Simulation summary

compound	symmetry	system	functional	remark	result
oxidative attack of Cl2 on the Si–Si bond of SiH(SiH3)2–SiH3 (a cluster representing silicon) in water	-	one-step oxidation pathway at c_etchant = 1 M, model with 3 additional explicit H₂O	ωB97M-V/SMD//B3LYP-D4	this method missed its lab check	Gibbs energy of the reactant complex relative to the separated reactants (25 °C) 30.2 kJ/mol; Gibbs energy of the transition state relative to the separated reactants (Si-Cl forms, Si-O forms, Si-Si breaks, Cl-Cl breaks and H transfer, 25 °C) 99.1 kJ/mol; Gibbs energy of the product complex relative to the separated reactants (25 °C) -351.0 kJ/mol
bond-breaking step that turns adsorbed AlH(CH3)Cl into adsorbed AlH(CH3) plus chlorine adatom on Al/Sc-terminated Al3Sc(111)	-	-	harmonic transition-state theory on RPBE//rev-vdW-DF2	-	log10 of the forward rate constant in s⁻¹ (200 °C) 11.7; log10 of the forward rate constant in s⁻¹ (300 °C) 11.8; log10 of the forward rate constant in s⁻¹ (400 °C) 11.9; log10 of the backward rate constant in s⁻¹ (300 °C, per site at unit coverages) 9.4; log10 of the reaction probability per collision from the gas (300 °C) 0.0
non-crystalline SiO2 carrying 4.1 OH per nm² of surface	-	Cl atom (bonded to Si; accepting an H bond from O; one of 2 alike) of intact adsorbed SiCl2, surface concentration Γ = 0.69 nm⁻²	HSE06 ΔSCF on r2SCAN+rVV10 geometries	not checked against measurements; one small patch, and a learned potential made the glass; the surface is metastable, as it has a lower form; at best metastable, as a reacted form is lower	core-level Cl 2p3/2 binding-energy shift (relative to Cl bonded to Si in gaseous SiCl2) -1.30 eV
orthorhombic Hf0.5Zr0.5O2 between TiN(111) electrodes with 5.6 more O per nm²	-	O atom (bonded to 3 Ti at 2.03 to 2.64 Å and 2 Hf at 2.14 to 2.27 Å; 2.3 Å from the defect's centre; 1.5 Å into the orthorhombic Hf0.5Zr0.5O2 from the electrode's outer plane that the polarization points towards) at F on O's site (2.0 Å into the orthorhombic Hf0.5Zr0.5O2 from the electrode's outer plane that the polarization points towards) in a stack	LAK ΔSCF on r2SCAN geometries	atoms' shifts narrowly missed their lab check; one small model of the interface; the oxide has a head-to-head domain wall; the oxide's binding energies are probably too high	core-level O 1s binding energy (from the Fermi level, calibrated to one measured line) 531.29 eV
amorphous Ga-Zn oxide (Ga:Zn = 1:2)	-	O atom (of those within 4 Å) whose 1s level changes most at an O vacancy (charge +2)	r2SCAN meta-GGA	such values missed their lab check; a learned potential made the glass; most sites include a lasting rearrangement of the glass	size of the quadrupole coupling C_Q of ¹⁷O (mean over 7 sites) 3.53 MHz; size of the quadrupole coupling C_Q of ¹⁷O (lowest of 7 sites) 2.40 MHz; size of the quadrupole coupling C_Q of ¹⁷O (highest of 7 sites) 5.36 MHz; scatter (1σ) of the size of the quadrupole coupling C_Q of ¹⁷O (over 7 sites) 1.31 MHz
amorphous In-Ga mixed oxide with a molar In-to-Ga ratio of 1:1	-	O atom (bonded to 2 In and 1 Ga at 2.02 to 2.10 Å), melt-quench model no. 1, without defects	HSE06 on r2SCAN geometries	such values missed their lab check; a learned potential made the glass	quadrupole coupling C_Q of ¹⁷O 3.94 MHz
bare (111) surface of Cu2O	-	ordered monolayer of the alcohol C12H26O (R-OH → RO* + H*, R = dodecyl, H* on a surface anion)	BEEF-vdW on rev-vdW-DF2 geometries	this kind of calculation missed its lab check; a non-stoichiometric surface may be more stable; at one density or more, not every molecule is bonded to the surface; at one density or more, protons moved, so the layer isn't quite the equation's product; at one density or more, includes a rearrangement of the surface	packing density with the lowest energy per molecule (out of 3.23 and 4.84) 3.23 molecules/nm²
4H-silicon carbide	P6_3mc, #186	Nb atom occupying a C lattice site (Nb_C), 4H lattice with 1·10²⁰ cm⁻³ Nb_C(k) centers, off-site geometry, +2 charge state, 1 unpaired electron each, ignoring phonon scattering by electrons and holes, average over x, y and z	r2SCAN + T-matrix and Boltzmann transport	this method missed its lab check on dopants that give free carriers; leaves out scattering by the defect's spin or reorientation	lattice thermal conductivity at 300 K (with only the defect's mass change) 175 W/(m K)
aqueous conversion of [Y(H3SiO4)(H2O)7]²⁺ (dodecahedral, singlet, ligand bound by 1 O, protonated at O ×3) to [Y(H3SiO4)(H2O)6]²⁺ (capped trigonal prismatic, singlet, ligand bound by 1 O, protonated at O ×3)	-	balanced by liquid water; ligand, in any protonation state: silicate	r2SCAN-D4/SMD//B3LYP-D4 with no outer waters	not checked against measurements	standard Gibbs energy change at 25 °C 8.4 kJ/mol
amorphous In-Ga-Zn oxide (In:Ga:Zn = 4:2:3)	-	Ga atom (bonded to 5 O at 1.85 to 2.31 Å), defect-free, quenched sample 6	r2SCAN meta-GGA	such values missed their lab check; a learned potential made the glass	quadrupole coupling C_Q of ⁷¹Ga 16.9 MHz; field-gradient asymmetry η 0.20
carbon segregated at the Mo(110)∥TiN(001) coincidence interface	-	areal solute density 1/0.84 nm⁻², commensurate 12:10 surface cells, θ = 26.2°, ε(TiN) = -1.9%, -4.1%	r2SCAN meta-GGA	not checked against measurements; an idealized interface, with no sites tried inside the TiN; the fracture surfaces are metastable	free-surface segregation energy from an interstitial site in bulk Mo (negative if bound) (solute on the TiN fracture surface) 0.83 eV
bare TiN(100) slab	-	reaction Ru(EtCp)(dmpd) → Ru(dmpd)* + EtCp* (Ru(EtCp)(dmpd) = (2,4-dimethylpentadienyl)(ethylcyclopentadienyl)ruthenium) at a full inhibitor layer of pyridine (bound by pyridine → C5H4N* + ½ H2; 4.5 per nm²), less one molecule per cell,, 1.78 nm² supercell, gas pressure 10 Pa	transition-state theory on rev-vdW-DF2//r2SCAN+rVV10	not checked against measurements; from a constrained structure, not a true saddle; with estimated vibrations	log10 of the reaction probability per collision (250 °C) -61.6
RuAl (ruthenium aluminide)	Pm-3m, #221	relaxed [100] tensile loading at a fixed hydrostatic pressure of 4 GPa, with the pressurized crystal as the stress and strain reference	r2SCAN meta-GGA	-	true tensile stress (at 1% tensile strain) 2.49 GPa; true tensile stress (at 2.5% tensile strain) 6.02 GPa; true tensile stress (at 5% tensile strain) 11.4 GPa; true tensile stress (at 7.5% tensile strain) 16.2 GPa; true tensile stress (at 10% tensile strain) 20.4 GPa; true tensile stress (at 12.5% tensile strain) 24.0 GPa
isolated He⁰–Fe⁰ atom pair	-	lowest state found, V(r)/(Z_1Z_2e²/4πε_0r)	scalar-relativistic r2SCAN	not checked against measurements	screening function (0.25 Å apart) 0.252; screening function (0.3 Å apart) 0.197; screening function (0.35 Å apart) 0.155; screening function (0.4 Å apart) 0.123; screening function (0.45 Å apart) 0.0990; screening function (0.5 Å apart) 0.0808
amorphous phase of In-Ga-Zn-O with 1:3:6 cation stoichiometry	-	Zn atom (neighbours O at 2.01, 2.08 and 2.11 Å; H at 1.70 Å; nearest metal Ga at 2.97 Å; 1.7 Å from the defect) at interstitial H (charge -1; as H on metal; nearest metals Zn at 1.7 Å, Zn at 1.7 Å, Zn at 2.9 Å, Ga at 3.0 Å and Zn at 3.3 Å)	LAK ΔSCF on r2SCAN geometries	not checked against measurements; a learned potential made the glass; usually not the lowest form at this charge; includes a lasting rearrangement of the glass; without the cell's charged background, about 0.2 eV higher per unit of positive charge	core-level Zn 2p binding-energy shift (relative to its element's mean in the defect-free film) 0.68 eV
clean (100) surface of MgO	-	surface Mg atom (bonded to 5 O, and to N of the adsorbate; 0.1 Å above the adsorbate-free surface's top heavy atom) beside intact adsorbed SiMe3(NMe2), surface concentration Γ = 0.71 nm⁻²	HSE06 ΔSCF on r2SCAN+rVV10 geometries	its lab check passed, but had no case like this	core-level Mg 2p3/2 binding-energy shift (relative to the substrate's own line) 0.56 eV
CoSi2 (cobalt disilicide)	Fm-3m, #225	Co vacancy (V_Co)	PBEsol + dilute-defect thermodynamics	not checked against measurements	effective formation energy at low temperature (stoichiometric crystal) 0.80 eV
gas-phase dissociative ionization e⁻ + AlMeEt → AlMe + C2H5⁺ + 2 e⁻	-	-	r2SCAN-D4//ωB97X-D3(BJ)	not checked against measurements	thermochemical threshold energy at 0 K 10.01 eV
Hf0.5Zr0.5O2:(La,Ta) in the polar Pca2₁ phase, on 6.25% and 6.25% of cation sites respectively	-	σ = 0, Hf14Zr14La2Ta2O64 SQS (one configuration), lowest path found for P reversal of 32 f.u., no constraint on the path	r2SCAN+rVV10	not checked against measurements	switching barrier 34.3 meV per formula unit
Ca interstitial in hydrogenated amorphous silicon carbonitride (a-SiCN:H, 39 at.% H)	-	Fermi level at the middle of the band gap	r2SCAN meta-GGA	not checked against measurements; the glass is a bond-switching model; no lower charge was tried	most stable charge state 0.00 e
the reaction CoI* → Co* + I* on Al/Co-terminated CoAl(110)	-	-	harmonic transition-state theory on RPBE//rev-vdW-DF2	the program warned about an electronic state; no saddle, as the path falls straight to the products	log10 of the forward rate constant in s⁻¹ (200 °C) 11.8; log10 of the forward rate constant in s⁻¹ (300 °C) 11.8; log10 of the forward rate constant in s⁻¹ (400 °C) 11.9
the third intermediate in the aqueous cleavage of the Si-N bond of Si(NH2)2F-NHSiH3 (a cluster model of silicon nitride) by water	-	3 further explicit waters, in pure water, associative path; at this point: adduct	ωB97M-V/SMD//B3LYP-D4	-	Si-N Wiberg bond order (bond to the leaving group) 0.46; intrinsic atomic orbital charge on the central Si 1.82 e; intrinsic atomic orbital charge on the leaving N -0.95 e; Si-O Wiberg bond order (new bond) 0.80
gaseous SiOI⁻	-	singlet, anion of: iodooxosilicon	ωB97X-D3(BJ)	-	zero-point energy 0.099 eV
non-crystalline Si3N4 with 4.3 surface NH2 and 4.3 surface NH per square nanometer	-	reaction N-H* + Ru(dmpd)2 → N-Ru(dmpd)* + Hdmpd (Ru(dmpd)2 = bis(2,4-dimethylpentadienyl)ruthenium) at a full inhibitor layer of acetic acid (bound by AcOH + NH2* → C2H3O2* + NH3; 4.3 per nm²), 1.16 nm² of surface per supercell	HSE06-D3(BJ)//r2SCAN+rVV10	not checked against measurements; a spectator ligand has slipped on or left its metal; its edge-sharing tetrahedra may be unusually reactive; one patch of a glass that a learned potential made; the slab has a lower form	reaction energy (from the separated reactants to the adsorbed products) 2.43 eV